Calculated properties

- MnCr<sub>4</sub>Al (#216): LDA average DOS within approximately ±0.2 eV of the Fermi level 0.922 states/eV per atom, spin polarization around the Fermi energy 28.96 %, maximum local spin moment 1.640 μB
- LiIrGe<sub>2</sub>O<sub>6</sub> (#146): HSE06 (remark: without LO-TO splitting) maximum zone-center phonon frequency (no LO-TO splitting) 738 1/cm
- cubic perovskite TlNiF3 (Pm-3m), +1% biaxial strain in the (110) plane: r2SCAN volume per atom 14 A^3/atom
- Sc<sub>2</sub>Ni<sub>2</sub>Zn (#71): r2SCAN unit-cell parameter a 4.079 Å, lattice parameter b 5.150 Å, cell parameter along the c axis 7.472 Å, mass per unit volume 5.769 g/cm3, mean nearest-neighbour distance 2.480 Å, minimum distance from Zn to its nearest neighbors 2.475 Å
- Hf<sub>4</sub>ZrTiS<sub>2</sub>Se<sub>10</sub> (#1): HSE06+D3(BJ) calculated bandgap 0.9 eV
- Ti<sub>4</sub>MnCu (#123): PBEsol volume per atom 14 A^3/atom
- CaLa<sub>2</sub>O<sub>4</sub> (#227): r2SCAN orientationally averaged effective hole mass (harmonic average) 2.369 m_e
- AgAuGa<sub>2</sub>Te<sub>8</sub> (#2): r2SCAN unit-cell parameter a 6.780 Å, lattice parameter b 6.979 Å, cell parameter along the c axis 8.337 Å, mass per unit volume 7.308 g/cm3, mean nearest-neighbour distance 2.775 Å
- AcCuF<sub>6</sub> (#166): PBEsol+SOC (remark: not the ground state) total magnetic moment per atom 0.2 μB/atom
- MnFePtCo (Imm2): PBEsol+DMFT largest local d moment surviving at long times in the paramagnet 2.653 μB, maximum short-time (τ = 0) d-shell moment 3.118 μB
- Fe4Ir2GaGe (P-4m2): HSE06 calculated bandgap 0.0 eV
- CdInGaGeN<sub>4</sub> (#82), -1% strain applied along the [100] axis: MS0 conduction-band effective mass 0.09 m_e
- TiPtGe (#129), +0.75% isotropic strain within the (001) plane: HSE06 average DOS within approximately ±0.2 eV of the Fermi level 0.214 states/eV per atom
- TiCo<sub>5</sub>Ni<sub>4</sub> (#123): PBEsol 589 nm reflectivity 64.43 %, refractive index at 589 nm 2.962, extinction coefficient κ (λ = 589 nm) 4.197, refractive index at 193 nm 1.180, extinction coefficient κ (λ = 193 nm) 2.080
- Tl<sub>2</sub>HCl (#123): rVV10 bulk modulus K 24 GPa
- tetragonal GaNaTe₂ (P4̄m2, No. 115): HSE06 calculated bandgap 1.1 eV
- Pd<sub>5</sub>Ag<sub>2</sub>Te (#107), -1.2% strain applied along the [001] axis: mBEEF average DOS within approximately ±0.2 eV of the Fermi level 0.422 states/eV per atom
- YAlCO (R-3m): PBEsol min. optical phonon freq. at Γ (imag. as negative) 105.7 1/cm
- Hg<sub>2</sub>GeTe<sub>4</sub> (#82), -3% isotropic strain within the (100) plane: GAM energy relative to the unstrained structure 6.844 meV atom⁻¹, average in-plane stress (σ<sub>xx</sub> + σ<sub>yy</sub>)/2 (tensile > 0) -0.967 GPa
- Sr<sub>2</sub>La<sub>2</sub>ZnW<sub>2</sub>O<sub>12</sub> (#148), using the Ba<sub>2</sub>La<sub>2</sub>ZnW<sub>2</sub>O<sub>12</sub> cell parameters: PBEsol calculated smallest direct gap 3.167 eV
- PbSb2S4 (R-3m): GAM conduction-band effective mass 0.27 m_e
- AgAuCdSiSe4 (I-4): PBE0 calculated bandgap 1.6 eV
- IrCo<sub>8</sub> (#139): HSE06 (remark: doubtful: the cell isn't fully relaxed) formation enthalpy -0.2 eV per atom
- MgHf<sub>2</sub>Ni<sub>4</sub>Al (#164): MACE-MPA-0 (machine-learned potential) c<sub>44</sub> 60.31 GPa, ν (Hill average) 0.305, v<sub>L</sub> (polycrystal) 5.099 km s⁻¹, polycrystalline transverse sound velocity 2.700 km s⁻¹, θ<sub>D</sub> from the mean sound velocity 365.1 K